Computed values

* clean (0001) surface of cobalt, inhibitor layer of 3-hexyne (bound by hexyne → C6H9* + ½ H2), in-plane cell area 1.47 nm², areal density of 0.7 molecules/nm²: r2SCAN+rVV10 mean carbon-cobalt bond length to the surface 2.05 Å, mean q_B of the largest adsorbed fragment of each molecule -0.75 e, change in the cell's dipole moment from the uninhibited surface (positive if its positive end points outward) 0.55 e Å